Calculated properties

1. Ti$_{6}$RhAs$_{2}$ in P$\bar{6}$2m, #189: DFT (r2SCAN) average Bader volume per Ti atom 12.0 Å³, average Bader volume per Rh atom 24.9 Å³, average Bader volume per As atom 23.7 Å³
2. wurtzite copper hydride: DFT (r2SCAN) average Bader volume per Cu atom 11.7 Å³, average Bader volume per H atom 4.1 Å³
3. Sc₂MgHfRh₄ in R3̄m, #166: DFT (r2SCAN) average Bader volume per Sc atom 9.9 Å³, average Bader volume per Mg atom 5.5 Å³, average Bader volume per Hf atom 12.9 Å³, average Bader volume per Rh atom 23.0 Å³
4. Sr$_{2}$CaZn$_{6}$ in P6/mmm, #191: DFT (r2SCAN) average Bader volume per Sr atom 20.3 Å³, average Bader volume per Ca atom 15.7 Å³, average Bader volume per Zn atom 26.6 Å³
5. Cs$_{2}$Pa$_{3}$NpO$_{12}$ in R$\bar{3}$m, #166: DFT (r2SCAN) average Bader volume per Cs atom 42.7 Å³, average Bader volume per Pa atom 15.9 Å³, average Bader volume per Np atom 13.2 Å³, average Bader volume per O atom 17.7 Å³
6. CoPd$_{2}$Se$_{6}$ in C2/m, #12: r²SCAN+rVV10 average Bader volume per Co atom 10.4 Å³, average Bader volume per Pd atom 15.4 Å³, average Bader volume per Se atom 24.3 Å³
7. C30H30O4 in P-1: r²SCAN+rVV10 average Bader volume per C atom 9.7 Å³, average Bader volume per H atom 6.3 Å³, average Bader volume per O atom 17.2 Å³
8. NaTlCeS$_{3}$ in P2$_{1}$/m, #11: r²SCAN+rVV10 average Bader volume per Na atom 9.8 Å³, average Bader volume per Tl atom 28.9 Å³, average Bader volume per Ce atom 18.7 Å³, average Bader volume per S atom 31.3 Å³
9. Nb$_{2}$Pd$_{4}$Au$_{3}$ in C2/m, #12: DFT (r2SCAN) average Bader volume per Nb atom 12.9 Å³, average Bader volume per Pd atom 16.0 Å³, average Bader volume per Au atom 18.2 Å³
10. ScTiAs in P4/nmm, #129: DFT (r2SCAN) average Bader volume per Sc atom 12.1 Å³, average Bader volume per Ti atom 13.7 Å³, average Bader volume per As atom 27.7 Å³
11. C$_{10}$H$_{8}$N$_{14}$O$_{10}$ in P$\bar{1}$, #2: r²SCAN+rVV10 average Bader volume per C atom 7.3 Å³, average Bader volume per H atom 3.4 Å³, average Bader volume per O atom 15.1 Å³, average Bader volume per N atom 11.9 Å³
12. Hf$_{4}$MnIn in C2/c, #15: DFT (r2SCAN) average Bader volume per Hf atom 19.5 Å³, average Bader volume per Mn atom 19.6 Å³, average Bader volume per In atom 28.7 Å³
13. C$_{4}$H$_{13}$GaN$_{2}$ in P$\bar{1}$, #2: r²SCAN+rVV10 average Bader volume per N atom 11.1 Å³, average Bader volume per H atom 7.1 Å³, average Bader volume per Ga atom 12.1 Å³, average Bader volume per C atom 11.2 Å³
14. HfTaNb$_{6}$ in Amm2, #38: DFT (r2SCAN) average Bader volume per Hf atom 16.2 Å³, average Bader volume per Ta atom 20.3 Å³, average Bader volume per Nb atom 18.6 Å³
15. Li$_{2}$BaIn$_{2}$Sn$_{2}$ in R$\bar{3}$m, #166: DFT (r2SCAN) average Bader volume per Li atom 4.1 Å³, average Bader volume per Ba atom 30.6 Å³, average Bader volume per In atom 32.8 Å³, average Bader volume per Sn atom 41.6 Å³
16. Ca$_{2}$FeIrO$_{6}$ in C2/m, #12: r²SCAN+U average Bader volume per Ca atom 11.6 Å³, average Bader volume per Fe atom 7.4 Å³, average Bader volume per Ir atom 11.0 Å³, average Bader volume per O atom 12.2 Å³
17. Y$_{6}$C$_{2}$Se$_{2}$S in C2/m, #12: DFT (r2SCAN) average Bader volume per Y atom 18.4 Å³, average Bader volume per C atom 21.7 Å³, average Bader volume per Se atom 31.4 Å³, average Bader volume per S atom 26.5 Å³
18. IrI₄ in C2/m: r²SCAN+rVV10 average Bader volume per Ir atom 18.4 Å³, average Bader volume per I atom 40.3 Å³
19. CuGa$_{2}$(SeO$_{3}$)$_{4}$ in P2$_{1}$/c, #14: r²SCAN+U+rVV10 average Bader volume per Cu atom 10.2 Å³, average Bader volume per Ga atom 7.0 Å³, average Bader volume per Se atom 15.9 Å³, average Bader volume per O atom 14.0 Å³
20. LaGdV2O8 in I-4m2: DFT (r2SCAN) average Bader volume per La atom 17.4 Å³, average Bader volume per Gd atom 14.4 Å³, average Bader volume per V atom 7.5 Å³, average Bader volume per O atom 15.9 Å³
21. CuAuSe2S2 in P21/m: DFT (r2SCAN) average Bader volume per Cu atom 13.7 Å³, average Bader volume per Au atom 21.9 Å³, average Bader volume per Se atom 23.2 Å³, average Bader volume per S atom 21.9 Å³
22. PtCuGa in C2/m, #12: DFT (r2SCAN) average Bader volume per Pt atom 18.7 Å³, average Bader volume per Cu atom 11.5 Å³, average Bader volume per Ga atom 11.7 Å³
23. NiRuSbO6 in P-31c: r²SCAN+U average Bader volume per Ni atom 9.4 Å³, average Bader volume per Ru atom 9.8 Å³, average Bader volume per Sb atom 9.0 Å³, average Bader volume per O atom 11.9 Å³
24. LiSrN in Pnma, #62: DFT (r2SCAN) average Bader volume per Li atom 3.5 Å³, average Bader volume per Sr atom 20.6 Å³, average Bader volume per N atom 25.5 Å³